r2SCAN+rVV10//rev-vdW-DF2 predicts that the reaction Al(CH3)3F* → Al(CH3)3* + F* on Ru(0001) (remark: the same calculation in rev-vdW-DF2 missed its lab check; a bond is so stretched that an adsorbate may be little more than its pieces; a pose with a barely broken bond is lower; only an estimate, as no saddle converged; the top lies below the separated reactants or products) has an activation barrier relative to the adsorbed reactant of 1.26 eV.